Calculated properties

compound, space group, method, result
C₂₆H₂₀N₆O₁₂, P1̄, r2SCAN+rVV10 shifted to the HSE06 gap, "a-axis refractive index at 589 nm 1.58; n (λ = 589 nm, E at 41° to c) 1.99; refractive index at 589 nm for light polarized at 45° to b 2.02"
barium thallium bromide (Ba₃TlBr), P2₁/m, r2SCAN+rVV10, net spin magnetic moment including spin–orbit interaction 0.50 μB per formula unit